First-principles data

1. ordered Ge0.25Si0.75 (C2/m), fixed SnSi3 cell: HISS calculated band gap 1.46 eV
2. K2NiF4-type calcium orthosilicate (I4/mmm), +2% biaxial strain parallel to (100), zero out-of-plane strain: PBE0 calculated band gap 6.86 eV
3. sodium indium tin fluoride (NaInSnF6) (P312), +1% (0001) biaxial strain: HSE06 hybrid DFT calculated band gap 4.45 eV
4. K2SeO3 (P-3m1): DFT (PBEsol) calculated band gap 4.31 eV